glassy InGaZnO4, In atom (with a share of the trapped electrons; neighbours O at 2.15, 2.16, 2.19 and 2.20 Å; nearest metal Ga at 2.92 Å; 4.7 Å from the defect) at an O vacancy holding one H (charge -1; as H on metal; the missing O was bonded to 2 Ga and 1 Zn; nearest metals Ga at 1.9 Å, Zn at 2.5 Å, Ga at 2.9 Å, Ga at 3.1 Å and In at 3.6 Å); r2SCAN meta-GGA (remark: not checked against measurements; a learned potential made the glass; metals trap two of the electrons, and in HSE06 such forms are almost never as stable as charge +1; includes a lasting rearrangement of the glass; without the cell's charged background, about 0.2 eV higher per unit of positive charge; with the core hole its sign may differ); initial-state In 1s binding energy relative to the average for indium in the defect-free film: 0.30 eV; initial-state In 1s core-level binding energy shift relative to the same atom in the defect-free structure: -0.39 eV
amorphous In-Ga-Zn-O (In:Ga:Zn = 3:1:2), In atom (bonded to 5 O and 1 H; to 5 O without the defect; 1.96 Å from the defect) at interstitial H (charge -1; as H on metal; nearest metals In at 1.8 Å, In at 2.0 Å, In at 2.8 Å, In at 3.0 Å and In at 3.4 Å); r2SCAN meta-GGA (remark: not checked against measurements; a learned potential made the glass; usually not the lowest form at this charge; includes a lasting rearrangement of the glass; without the cell's charged background, about 0.2 eV higher per unit of positive charge; with the core hole its sign may differ); initial-state In 1s binding energy relative to the average for indium in the defect-free film: 0.20 eV; initial-state In 1s core-level binding energy shift relative to the same atom in the defect-free structure: -0.27 eV
amorphous In-Ga-Zn-O (In:Ga:Zn = 4:1:1), In atom (bonded to 5 O; 3.08 Å from the defect) at an O vacancy holding two H (charge 0; as two H on metals; the missing O was bonded to 3 In and 1 Ga; nearest metals In at 2.2 Å, In at 2.2 Å, In at 2.2 Å, Ga at 2.3 Å and In at 3.1 Å); r2SCAN meta-GGA (remark: not checked against measurements; a learned potential made the glass; with the core hole its sign may differ); initial-state In 1s binding energy relative to the average for indium in the defect-free film: -0.07 eV; initial-state In 1s core-level binding energy shift relative to the same atom in the defect-free structure: 0.14 eV
amorphous In-Zn oxide (In:Zn = 5:1), In atom (bonded to 6 O; 3.71 Å from the defect) at an O vacancy (charge 0; the missing O was bonded to 1 In and 2 Zn; nearest metals In at 1.7 Å, Zn at 1.7 Å, Zn at 2.6 Å, In at 3.5 Å and In at 3.6 Å); r2SCAN meta-GGA (remark: not checked against measurements; a learned potential made the glass; with the core hole its sign may differ); initial-state In 1s binding energy relative to the average for indium in the defect-free film: 0.25 eV; initial-state In 1s core-level binding energy shift relative to the same atom in the defect-free structure: -0.13 eV
amorphous In-Ga-Zn-O (In:Ga:Zn = 4:2:3), In atom (bonded to 5 O; 2.63 Å from the defect) at interstitial H (charge +1; as a hydroxyl; nearest metals In at 2.6 Å, In at 2.6 Å, In at 2.7 Å, Ga at 2.8 Å and In at 3.0 Å); r2SCAN meta-GGA (remark: not checked against measurements; a learned potential made the glass; without the cell's charged background, about 0.2 eV higher per unit of positive charge; with the core hole its sign may differ); initial-state In 1s binding energy relative to the average for indium in the defect-free film: 0.01 eV; initial-state In 1s core-level binding energy shift relative to the same atom in the defect-free structure: 0.33 eV
a-In-Zn-O (cation ratio In:Zn = 1:2), In atom (with a share of the trapped electrons; neighbours O at 2.17, 2.19, 2.28, 2.28 and 2.41 Å; nearest metal Zn at 2.83 Å; 2.04 Å from the defect) at an O vacancy (charge 0; the missing O was bonded to 2 In and 3 Zn; nearest metals Zn at 2.0 Å, In at 2.0 Å, Zn at 2.1 Å, In at 2.2 Å and Zn at 2.5 Å); r2SCAN meta-GGA (remark: not checked against measurements; a learned potential made the glass; it may ionize in a larger cell; with the core hole its sign may differ); initial-state In 1s binding energy relative to the average for indium in the defect-free film: 0.09 eV; initial-state In 1s core-level binding energy shift relative to the same atom in the defect-free structure: 0.47 eV
glassy In2O3, In atom (neighbours O at 2.09, 2.12, 2.14, 2.17 and 2.20 Å; nearest metal In at 3.09 Å; 2.15 Å from the defect) at an O vacancy (charge +2; the missing O was bonded to 3 In; nearest metals In at 2.2 Å, In at 2.6 Å, In at 2.7 Å, In at 3.4 Å and In at 3.7 Å); r2SCAN meta-GGA (remark: not checked against measurements; a learned potential made the glass; includes a lasting rearrangement of the glass; without the cell's charged background, about 0.2 eV higher per unit of positive charge; with the core hole its sign may differ); initial-state In 1s binding energy relative to the average for indium in the defect-free film: 0.77 eV; initial-state In 1s core-level binding energy shift relative to the same atom in the defect-free structure: 0.41 eV
amorphous In-Ga-Zn-O (In:Ga:Zn = 2:1:1), In atom (with a share of the trapped electrons; neighbours O at 2.15, 2.20 and 2.36 Å; nearest metal Ga at 2.71 Å; 1.49 Å from the defect) at an O vacancy (charge 0; the missing O was bonded to 1 In and 2 Ga; nearest metals In at 1.5 Å, Ga at 1.7 Å, Ga at 2.8 Å, Zn at 3.2 Å and Zn at 3.3 Å); r2SCAN meta-GGA (remark: not checked against measurements; a learned potential made the glass; with the core hole its sign may differ); initial-state In 1s binding energy relative to the average for indium in the defect-free film: 0.47 eV; initial-state In 1s core-level binding energy shift relative to the same atom in the defect-free structure: 0.18 eV